DFT results

[optB88-vdW on rev-vdW-DF2 geometries] hydroxylated monoclinic ZrO2(-111) surface carrying 4.5 bridging OH per nm², ordered monolayer of the silanetriol C6H8O3Si (O-H* + R-Si(OH)3 → O-Si(OH)2R* + H2O, R = phenyl), surface density 2.25 molecules per nm², 1 in each cell (remark: not checked against measurements; the silanes aren't cross-linked; protons moved, so the layer isn't quite the equation's product; includes a rearrangement of the surface): SAM formation energy per molecule vs the unfunctionalized surface and gas-phase precursor (negative if exothermic) = -1.96 eV